When TiV₂C₃ [Immm] (spin-orbit: if heavy) is calculated with r2SCAN with the coupling to phonons, the Sommerfeld coefficient γ (r2SCAN, SOC-corrected where applicable) is 9.74 mJ/(mol K²).
We ran r2SCANh on Ti₇SiO₁₆ [R3̄] and found that its net spin moment is 0.00 μB per atom.
When MgW2O6 [P42/mnm] (temperature: 300, grain: 50) is calculated with Boltzmann equation in PET-MAD, on a structure that the potential relaxed and DFT didn't, the κ_l,avg (grain size 50 nm, 300 K, MLIP-BTE) is 5.40 W/m-K.
When NaAg₃NiPdO₆ [R3c] (temperature: 600, bands: hse06, carriers: electrons, doping: 19) is calculated with phonons at Γ and the response to a field (r2SCAN), the static permittivity entered in the AMSET transport calculation is 14.4 and the effective polar-mode energy E_po is 39 meV.
We ran r²SCAN on the barium manganite (213̄0) surface [P6₃cm] and found that its specific surface energy is 0.83 J/m².
When Na₅Ca₂N [P3̄m1] is calculated with r²SCAN, the ρ_ph(300 K) along the best-conducting direction (r2SCAN) is 3.54 μΩ cm.
When Ti₃Sn [Pm3̄m] is calculated with r2SCAN+rVV10, the ΔE_f is -0.32 eV/atom.
When AlIrSe₃ [Pnma] is calculated with r2SCAN+rVV10, the ρ is 6.52 g/cc, the energy relative to competing phases is 56 meV per atom and the cohesive energy E_c is 4.53 eV/atom.